Simulation summary

HSE06 hybrid DFT gives the (100) surface of ordered SrSe₀.₈Te₀.₂ in I4/m (9.9 Å thick) a calculated electronic band gap of 2.99 eV.